DFT results

C40 WSi2; DFT (LDA) (remark: doubtful: it includes the strain energy of another functional's geometry); energy per atom referenced to the MoSi2-type structure 66.96 meV per atom